Compound & Space group & System & Theory & Result \\
\hline
SiGe & P3m1, trigonal & (0001) in-plane biaxial strain of -0.8% & PET-OMAD-S (machine-learned potential) & atomic volume 21.0 Å³ per atom \\
Ag2TaNbO6 & R-3 & - & DFT (PBEsol) & electron effective mass m* 0.44 m_e \\
WMoSe$_2$Te$_2$ & P3m1, trigonal & - & SevenNet-0+D3(BJ) (machine-learned potential) & atomic volume 22.4 Å³ per atom \\
Te5Se7 & P1 & -1% biaxial strain in the (001) plane & DFT (PBEsol) & maximum first-shell bond length around selenium 2.699 Å; lattice strain perpendicular to the (001) planes 1.526 % \\
Mg2VO4 & Fd-3m & spins ferromagnetic & DFT (PBEsol) & ΔH$_f$ -2.55 eV/atom \\
LaGeAs & I$\bar{4}$m2, tetragonal & - & MACE-MPA-0 (machine-learned potential) & ΔH$_f$ -0.81 eV/atom \\
SrPbSnTiO$_6$ & I$\bar{4}$, tetragonal & +1.5% biaxial strain in (100), no Poisson relaxation & HSE06 hybrid DFT & calculated energy band gap 4.09 eV \\
Sn$_4$SiGe$_3$ & P3m1, trigonal & - & DFT (PBEsol) & atomic volume 28.1 Å³ per atom \\